Compound	Symmetry	System	Theory	Remark	Surface energy [J/m²]
orthorhombic Ag3Au3Mg2(100) surface	Immm, #71	9.6-Å-thick slab	optB88-vdW	doubtful: it includes the strain energy of another functional's geometry	0.9
monoclinic HgK2Te2(110) surface	C2/m, #12	14.6-Å-thick slab	PET-OMat-S (machine-learned potential)	-	0.2
tetragonal Cu2Ba3O6(101) surface	I4/mmm, #139	7.7-Å-thick slab	PBEsol	-	0.7
tetragonal Hg3SnS4(100) surface	I-42m, #121	9.0-Å-thick slab	PBEsol	-	0.4